DFT results

DFT-LDA gives V2InO4 (space group Fd-3m) (on the lattice of V2AlO4) a near-Fermi-level density of states (DOS, window half-width ≈ 0.4 eV) of 0.672 states/eV per atom, a spin polarization near the Fermi level of 21.08 % and a largest atomic spin magnetic moment of 0.691 μB.

DFT-LDA predicts that VRuN2 (space group P-6, hexagonal) (lattice fixed to that of TaRuN2) has a near-Fermi-level density of states (DOS, window half-width ≈ 0.4 eV) of 0.880 states/eV per atom.

revPBE gives Ti3Mo5N8 (space group Pmm2) (-1.5% uniaxial strain along [001]) a near-Fermi-level density of states (DOS, window half-width ≈ 0.4 eV) of 0.319 states/eV per atom.

DFT (PBEsol) gives Fe8PtNi3 (space group P-3m1, trigonal) (-1.5% uniaxial deformation along [0001]) a near-Fermi-level density of states (DOS, window half-width ≈ 0.4 eV) of 1.157 states/eV per atom, a spin polarization near the Fermi level of -47.89 %, a largest atomic spin magnetic moment of 2.625 μB, a strain energy per atom of 2.704 meV/atom and a uniaxial normal stress (compression negative) of -4.533 GPa.

DFT (r2SCAN) predicts that MnFeNi2 (space group Pmmm, orthorhombic) (+2% (001) biaxial strain) has a near-Fermi-level density of states (DOS, window half-width ≈ 0.4 eV) of 0.593 states/eV per atom and a largest atomic spin magnetic moment of 3.543 μB.

WC predicts that HfTi3N2 (space group Pmn21) (-1.2% biaxial strain in the (001) plane) has a near-Fermi-level density of states (DOS, window half-width ≈ 0.4 eV) of 0.510 states/eV per atom.

r2SCAN+rVV10 predicts that Ge2Si5C5 (space group P3m1, trigonal) (at 1 GPa) has a near-Fermi-level density of states (DOS, window half-width ≈ 0.4 eV) of 0.198 states/eV per atom.

DFT (PBE) predicts that MgCu5O6 (space group P3m1) has a near-Fermi-level density of states (DOS, window half-width ≈ 0.4 eV) of 0.959 states/eV per atom, a spin polarization near the Fermi level of -14.46 % and a largest atomic spin magnetic moment of 0.366 μB.

DFT (PBE) gives HfTaTiVSi8 (space group Cm, monoclinic) (+2% uniaxial deformation along [010]) a near-Fermi-level density of states (DOS, window half-width ≈ 0.4 eV) of 0.467 states/eV per atom.

DFT (r2SCAN) predicts that SnGeSe4 (space group P21/c) (+1.6% uniaxial strain along [010]) (remark: doubtful) has a near-Fermi-level density of states (DOS, window half-width ≈ 0.4 eV) of 0.192 states/eV per atom.

WC gives Ti6AgAu (space group P4/mmm) (P4/mmm order with 33% unlike pairs) a near-Fermi-level density of states (DOS, window half-width ≈ 0.4 eV) of 1.587 states/eV per atom.

rev-vdW-DF2 gives Ga3B3N4P2 (space group P3m1, trigonal) (at 6 GPa) a near-Fermi-level density of states (DOS, window half-width ≈ 0.4 eV) of 0.274 states/eV per atom.

r2SCAN+rVV10 predicts that NbW3Se8 (space group P-6m2) (+2% biaxial strain in the (0001) plane) has a near-Fermi-level density of states (DOS, window half-width ≈ 0.4 eV) of 0.216 states/eV per atom, a strain energy per atom of 11.69 meV/atom and a ⟨σ∥⟩ (tension positive) of 4.291 GPa.

DFT (PBE) gives FePt2Ni9 (space group Cmmm, orthorhombic) (+4.5% (001) biaxial strain) a near-Fermi-level density of states (DOS, window half-width ≈ 0.4 eV) of 1.330 states/eV per atom, a spin polarization near the Fermi level of -57.60 %, a largest atomic spin magnetic moment of 2.919 μB, a strain energy per atom of 27.36 meV/atom and a ⟨σ∥⟩ (tension positive) of 7.403 GPa.

DFT (PBEsol) gives Os3NiSb3As5 (space group Pm, monoclinic) (remark: doubtful: the average over energy may be far from the value at the Fermi level itself, and can even change the other way) a near-Fermi-level density of states (DOS, window half-width ≈ 0.4 eV) of 0.279 states/eV per atom.

DFT-LDA predicts that NiCdO4 (space group Imma, orthorhombic) (at 9 GPa) has a near-Fermi-level density of states (DOS, window half-width ≈ 0.4 eV) of 0.235 states/eV per atom.

revTPSS predicts that Ga6N3P2As (space group P3m1) has a near-Fermi-level density of states (DOS, window half-width ≈ 0.4 eV) of 0.073 states/eV per atom.

DFT-LDA predicts that Co2Ni3Si10 (space group Immm) (-1.5% uniaxial strain along [100]) (remark: doubtful: the average over energy may be far from the value at the Fermi level itself, and can even change the other way) has a near-Fermi-level density of states (DOS, window half-width ≈ 0.4 eV) of 0.172 states/eV per atom.

DFT (PBEsol) gives ScTaSbP (space group P-6m2, hexagonal) (5% unlike-species pairs, P-6m2 ordering) a near-Fermi-level density of states (DOS, window half-width ≈ 0.4 eV) of 0.449 states/eV per atom and a configurational energy relative to the ordered P-6m2 structure containing 30% unlike pairs of 13.53 meV/atom.

DFT-LDA gives Ge4S6TeSe (space group Pm, monoclinic) (lattice fixed to that of Sn4S6TeSe) a near-Fermi-level density of states (DOS, window half-width ≈ 0.4 eV) of 0.313 states/eV per atom.

DFT (PBEsol) predicts that Nb5P6 (space group P63/mcm, hexagonal) ((0001)-plane biaxial strain: +1.5%, cell clamped out of plane) has a near-Fermi-level density of states (DOS, window half-width ≈ 0.4 eV) of 0.470 states/eV per atom, a strain energy per atom of 6.700 meV/atom and a ⟨σ∥⟩ (tension positive) of 4.372 GPa.

DFT-LDA gives MnRu2Al (space group I4/mmm, tetragonal) (-2% (001) biaxial strain) a near-Fermi-level density of states (DOS, window half-width ≈ 0.4 eV) of 0.505 states/eV per atom and a largest atomic spin magnetic moment of 2.314 μB.

DFT (r2SCAN) predicts that TiTaC2 (space group P2/m, monoclinic) (+1.5% uniaxial deformation along [001]) has a near-Fermi-level density of states (DOS, window half-width ≈ 0.4 eV) of 0.273 states/eV per atom, a strain energy per atom of 3.657 meV/atom and a uniaxial normal stress (compression negative) of 7.396 GPa.

DFT (PBEsol) predicts that YMn3Ta3Ge6 (space group P6mm, hexagonal) has a near-Fermi-level density of states (DOS, window half-width ≈ 0.4 eV) of 0.475 states/eV per atom, a spin polarization near the Fermi level of 9.35 % and a largest atomic spin magnetic moment of 2.053 μB.

PBE+D3(BJ) gives Re2SSe3 (space group P-6m2, hexagonal) a near-Fermi-level density of states (DOS, window half-width ≈ 0.4 eV) of 0.690 states/eV per atom.

DFT (PBE) predicts that Al4HfZrC5 (space group R3m, rhombohedral) has a near-Fermi-level density of states (DOS, window half-width ≈ 0.4 eV) of 0.156 states/eV per atom.

DFT (PBE) predicts that Pd7Se2 (space group P21/c, monoclinic) ((010)-plane biaxial strain: -3.6%, cell clamped out of plane) has a near-Fermi-level density of states (DOS, window half-width ≈ 0.4 eV) of 0.516 states/eV per atom.

DFT (PBEsol) predicts that GeSi9C2 (space group Cm) has a near-Fermi-level density of states (DOS, window half-width ≈ 0.4 eV) of 0.135 states/eV per atom.

DFT (r2SCAN) gives Ti3V3C2N4 (space group C2/m, monoclinic) (+2.4% (001) biaxial strain) a near-Fermi-level density of states (DOS, window half-width ≈ 0.4 eV) of 0.493 states/eV per atom, a strain energy per atom of 18.72 meV/atom and a ⟨σ∥⟩ (tension positive) of 12.99 GPa.

PBE+D3(BJ) gives Nb2MoReS8 (space group Pmm2) (-1.6% uniaxial strain along [100]) a near-Fermi-level density of states (DOS, window half-width ≈ 0.4 eV) of 0.249 states/eV per atom, a strain energy per atom of 3.138 meV/atom and a uniaxial normal stress (compression negative) of -3.434 GPa.

DFT (r2SCAN) gives W3MoSe3Te5 (space group Pm, monoclinic) (+1.6% axial strain along [010] at fixed cross-section) a near-Fermi-level density of states (DOS, window half-width ≈ 0.4 eV) of 0.222 states/eV per atom.

optB88-vdW gives Ga2AlN2P (space group P3m1, trigonal) (-1.5% (0001) biaxial strain) a near-Fermi-level density of states (DOS, window half-width ≈ 0.4 eV) of 0.079 states/eV per atom.